Measurements on CuBr (F-43m) find a static permittivity of 7.9 (295 K). With DFT-HSE06, we obtain for gamma-CuBr (F-43m) a static dielectric constant of 7.
Experiment gives SmScO3 (Pnma) a static permittivity of 18 (perovskite, single crystal). Calculations on orthorhombic perovskite SmScO3 with PBE+D3 yield a static dielectric constant of 26.